First-principles data

PtTe (P-6m2), on the lattice of ZrTe | PBEsol | ⟨d$_{NN}$⟩: 2.893 Å | Pt-site bond length averaged over the 6 nearest neighbours: 2.893 Å
Cu$_{2}$AgSb (P$\bar{6}$m2, No. 187), in the unit cell of InCu$_{2}$Sb | PBEsol | ⟨d$_{NN}$⟩: 2.590 Å | Ag-site bond length averaged over the 6 nearest neighbours: 2.682 Å
TiAl$_{2}$ (Immm, No. 71), in the unit cell of Al$_{2}$Cu | r2SCAN | ⟨d$_{NN}$⟩: 2.681 Å | Ti-site bond length averaged over the 12 nearest neighbours: 2.727 Å
Pt2Al3 (P-3m1), +1% uniaxial strain along [0001], other dimensions held | PBEsol | ⟨d$_{NN}$⟩: 2.531 Å | minimum first-shell distance around Pt: 2.520 Å | maximum first-shell Pt–neighbour separation r$_{max}$: 2.983 Å
Sn$_{3}$Y (Pm$\bar{3}$m, No. 221), in the unit cell of YIn$_{3}$ | PBEsol | ⟨d$_{NN}$⟩: 3.228 Å | Sn-site bond length averaged over the 12 nearest neighbours: 3.228 Å
AgNi (P-3m1), on the lattice of RuNi | PBEsol | ⟨d$_{NN}$⟩: 2.413 Å | Ag-site bond length averaged over the 12 nearest neighbours: 2.635 Å
beryllium (Be) (P6$_{3}$/mmc, No. 194), +1.5% biaxial strain in (10$\bar{1}$0), no Poisson relaxation | PBEsol | ⟨d$_{NN}$⟩: 2.233 Å | minimum first-shell distance around Be: 2.233 Å | maximum first-shell Be–neighbour separation r$_{max}$: 2.287 Å
Hf2NbC2N (P3m1), on the lattice of Hf2ZrC2N | PBEsol | ⟨d$_{NN}$⟩: 2.272 Å | Nb-site bond length averaged over the 6 nearest neighbours: 2.274 Å